DFT results

Q: What does r2SCAN meta-GGA give for Ba2H2BrCl3 [Pm]?
A: The formation energy is -2.15 eV/atom.

Q: What does DFT (PBEsol) give for Sc3Y2Al2N7 [R-3m]?
A: The formation energy is -1.66 eV/atom.